Computed values

ZrCoPt2(100) (space group I4/mmm) (3.9 Å thick layer) was studied in DFT (r2SCAN), where its net magnetic moment equals 0.38 μB/atom.
Within DFT (r2SCAN), W4ReS9Te (space group Cm) is found to have a net magnetic moment of 0.06 μB/atom.
Within hybrid DFT (HSE06), Fe3CoNi (space group P4mm) is found to have a net magnetic moment of 2.21 μB/atom.
Within DFT (LDA), the (110) surface of Rh4CoNi4 (space group I4/mmm) (10.8 Å film) is found to have a net magnetic moment of 0.64 μB/atom.
A (010) film of ScTiGe4 (about 9 Å thick (on the ordered crystal's own axes), with Y for the outermost Sc) was studied in DFT (r2SCAN), where its net magnetic moment equals 0.07 μB/atom.
Sr2CuCrO3S(100) (space group P4/nmm) (9.7 Å thick layer) was studied in r2SCAN+rVV10, where its net magnetic moment equals 0.38 μB/atom.
Fe3Ga2(10-11) (space group R-3m) (4.2 Å thick layer) was studied in DFT-PBEsol, where its net magnetic moment equals 1.26 μB/atom.
ZrMn2P2(100) (space group I4/mmm) (3.8 Å thick layer) was studied in DFT (r2SCAN), where its net magnetic moment equals 0.39 μB/atom.